{"formula": "Fe₄C₂AsSe", "sg": "P6̄m2", "xc": "RPA@PBEsol", "remark": "doubtful: it includes the strain energy of another functional's geometry", "E_f [eV per atom]": 0.23}
{"formula": "Au2BiSe", "sg": "R-3m", "xc": "vdW-DF3-opt2", "electronic density of states near the Fermi level (within about 0.2 eV) [states/eV per atom]": 0.451, "Fermi velocity averaged over the Fermi surface [10⁵ m/s]": 7.698}
{"formula": "Ba2CaSe2F2", "sg": "P-4m2", "xc": "MS0", "average volume per atom [Å³/atom]": 27.2}
{"formula": "Co2NiGe", "sg": "P4/mmm", "xc": "GGA-PBEsol", "remark": "doubtful: it relaxed to a cell whose proportions differ from the given one's by over 8%", "C12 [GPa]": 176.6, "C13 [GPa]": 178.1, "C33 [GPa]": 277.8, "C44 [GPa]": 137.3, "highest spin moment of any atom [Bohr magnetons]": 0.891, "ν (Hill average)": 0.309}
{"formula": "ordered MgSn₀.₇₅Ge₀.₂₅P₂", "sg": "P1", "xc": "HSE06", "calculated direct band gap [eV]": 2.304}
{"formula": "C₂₆H₁₀N₄Te₄", "sg": "P1̄", "xc": "rev-vdW-DF2", "remark": "doubtful: it includes the strain energy of another functional's geometry", "E_f [eV per atom]": 0.30}
{"formula": "SrSn₂Te₃", "sg": "Immm", "xc": "PET-OMat-S (machine-learned potential)", "average volume per atom [Å³/atom]": 34.9}
{"formula": "SnMgO₂", "sg": "P2₁/m", "xc": "r²SCAN", "average volume per atom [Å³/atom]": 16.0}
{"formula": "TaVSi₂As₂", "sg": "P4mm", "xc": "N12-SX", "electronic density of states near the Fermi level (within about 0.2 eV) [states/eV per atom]": 0.152}
{"formula": "ordered ScP₀.₈Sb₀.₂", "sg": "R3̄m", "case": "keeping the Y₅P₄Sb lattice", "xc": "r²SCAN", "calculated energy gap [eV]": 0.00}
{"formula": "B-Ta₂O₅", "case": "uniaxial strain ∥ [100]: -4.5%, transverse dimensions constant", "xc": "evGW@r2SCAN", "calculated energy gap [eV]": 5.57, "lab value": "Ta2O5 (phase not stated): band gap = 4.0 eV (n-type)"}
{"formula": "SrPdO3", "sg": "P63/mmc", "xc": "r²SCAN", "harmonic mean of the directional hole effective masses [m_e]": 2.143}